Simulation summary

According to DFT-PBE, neutral B in an interstitial position in hexagonal LiHg3 in P63/mmc, No. 194 (under +1.2% of biaxial strain in the (0001) plane, 24-atom cell, Hg-rich) (remark: doubtful: it includes the strain energy of another functional's geometry) has an E_f of 3.1 eV. At the MACE-MPA-0 (machine-learned potential) level, a neutral vacant W site in trigonal NbWS2Se2 in P3m1, No. 156 (24-atom cell, from the pure elements) (remark: doubtful: it includes the strain energy of another functional's geometry) shows an E_f of 3.4 eV. At the r²SCAN+rVV10 level, a neutral Mo interstitial in 2H-MoSe2 (24-atom cell, Se-rich) (remark: doubtful: it includes the strain energy of another functional's geometry) shows an E_f of 5.4 eV. At the DFT-PBEsol level, neutral C in an interstitial position in monoclinic ZrTiH4 in C2/m, No. 12 (24-atom cell, from the pure elements) shows an E_f of 1.6 eV. According to DFT-PBEsol, a neutral vacant Al site (site 1 of 3) in monoclinic Na3LiAl4O8 in C2, No. 5 (32-atom cell, from the pure elements) has an E_f of 12.6 eV. At the DFT (r2SCAN) level, a neutral vacant In site (site 1 of 3) in monoclinic In3GaP4 in Cm, No. 8 (32-atom cell, from the pure elements) shows an E_f of 4.4 eV. According to DFT (r2SCAN), a neutral vacant Se site (next to 3 Mg and 1 Zn) in rhombohedral MgZnSe2 in R3m, No. 160 (28-atom cell, from the pure elements) (remark: doubtful: it includes the strain energy of another functional's geometry) has an E_f of 4.0 eV. At the DFT-PBEsol level, a neutral Hf-on-Ti antisite (next to 2 N and 4 O) in Hf3Ti3N4O6 in Amm2 (48-atom cell, from the pure elements) (remark: doubtful: it includes the strain energy of another functional's geometry) shows an E_f of -1.4 eV. At the DFT (r2SCAN) level, a neutral Bi interstitial in rhombohedral Li2NbBiO6 in R3, No. 146 (40-atom cell, from the pure elements) (remark: doubtful: it includes the strain energy of another functional's geometry) shows an E_f of -3.2 eV. At the DFT (LDA) level, a neutral Li-on-Nb antisite defect in hexagonal LiNbO2 in P63/mmc, No. 194 (32-atom cell, from the pure elements) shows an E_f of 2.1 eV. At the MACE-MPA-0 (machine-learned potential) level, a neutral vacant Ce site in tetragonal CeCo2Si2 in I4/mmm, No. 139 (25-atom cell, from the pure elements) shows an E_f of 4.3 eV. At the PET-OMat-S (machine-learned potential) level, a neutral As-on-Te antisite defect (site 3 of 3) in monoclinic As2Te3 in C2/m, No. 12 (30-atom cell, Te-rich) (remark: doubtful: it includes the strain energy of another functional's geometry) shows an E_f of 0.3 eV.